Simulation summary

At the r2SCAN+rVV10 level, a shorted capacitor of polar (Pca21) Hf0.5Zr0.5O2 (001) on Ti-ended TiN(111) and under RuAl(110) (8 cation planes thick, ordered alloy, rock-salt TiN and CsCl-type RuAl strained to fit the film, abrupt single-domain model, polarization counted from cubic fluorite, polarized away from the top interface, at the interface that the polarization points away from) (remark: not checked against measurements; the film became distorted at an interface) shows an areal number density of film Zr to electrode Al contacts of 2.5 per nm², a shortest Zr(film)–Al(electrode) distance of 2.93 Å, a mean interfacial bond length between film Zr and electrode Al of 2.95 Å, an areal number density of film Hf to electrode Al contacts of 5.0 per nm², a shortest Hf(film)–Al(electrode) distance of 3.06 Å and a mean interfacial bond length between film Hf and electrode Al of 3.22 Å. According to r2SCAN+rVV10, polar o-phase (Pca21) Hf0.5Zr0.5O2(001) with RuAl(110) top and bottom contacts shorted together (8 cation planes thick, ordered alloy, CsCl-type RuAl strained to fit the film, abrupt single-domain model, polarization counted from cubic fluorite, with 1/2 O added for each outermost cation at its top interface, polarized away from the top interface, at the interface that the polarization points toward) (remark: not checked against measurements; the film reconstructed here) has an areal number density of film Zr to electrode Al contacts of 6.3 per nm², a shortest Zr(film)–Al(electrode) distance of 2.79 Å, a mean interfacial bond length between film Zr and electrode Al of 3.04 Å, an areal number density of film Hf to electrode Al contacts of 6.3 per nm², a shortest Hf(film)–Al(electrode) distance of 2.81 Å and a mean interfacial bond length between film Hf and electrode Al of 3.19 Å.